First-principles data

r²SCAN+rVV10 predicts that the Ca-La-Ni compound Ca$_{3}$LaNi$_{2}$ [C2/m, #12] has an energy per unit area required to peel a layer from the bulk of 64.2 meV Å⁻², an E$_{exfol}$/atom of 252 meV per atom, an exfoliation energy for a more favorable stacking order of 64.4 meV Å⁻², a monolayer density of states at the Fermi level of 0.70 per eV per atom and a monolayer work function of 2.94 eV.